First-principles data

## Nb₂V₂C₃ (space group C2/m)
DFT-r2SCAN results
volume: 11.4 Å³ per atom